DFT results

We ran PBEsol on the band of the Si-Cl stretch of Cl bonded to Si (mixed with the motion of the slab's own bonds; one mode per cell) at the reacting site before the step Cl* + H* → HCl(g) (with one atom from each of two neighbouring top atoms that aren't dimerised (SiH-Cl and SiH-H); each site atom also has an outer H) on otherwise H-covered Si(001)-2×1 (2.4 nm² cell) and found that its average interatomic distance in the bonds that stretch is 2.078 angstrom.
We ran rev-vdW-DF2 on the band of the O-H stretch of hydrogen-bonded OH bonded to Si (one mode per cell) at the reacting site after the step O-H* + O-SiH3* → (O)2SiH2* + H2 (earlier: SiH3(NiPr2) binds at O-H and loses NiPr2 as HNiPr2) on amorphous SiO2 with 4.1 OH per nm² (1.5 nm² cell) (remark: one small patch, and a learned potential made the glass; the product may have lower forms) and found that its average interatomic distance in the bonds that stretch is 0.979 angstrom.